First-principles data

| formula | space group | method | result |
|---|---|---|---|
| Zn | P63/mmc | r2SCAN | CIE L* 92; CIELAB a* -2; CIELAB b* -3; CIELAB chroma 4 |
| monoclinic Au₂Cu₂Zn₇ | C2/m | r2SCAN | 3d orbital population per Cu atom (occupied states) 9.8; EF-referenced center of mass of the occupied Cu 3d partial DOS -3.49 eV; 5d orbital population per Au atom (occupied states) 9.8; EF-referenced center of mass of the occupied Au 5d partial DOS -5.31 eV; 3d orbital population per Zn atom (occupied states) 10; EF-referenced center of mass of the occupied Zn 3d partial DOS -7.73 eV |
| CoIn2Sn | Cmcm | r2SCAN | magnitude of CQ(In) 289 MHz; maximum indium nuclear quadrupole resonance (NQR) frequency 44.8 MHz; electric field gradient Vzz at Sn 29.5 ×10²¹ V/m²; tin electric field gradient (EFG) asymmetry parameter 0.95 |
| trigonal Br₆CaCsTm | P312 | r²SCAN+rVV10 | in-plane (ab) electron effective mass 3.1 m₀; me* along c 5.1 m₀ |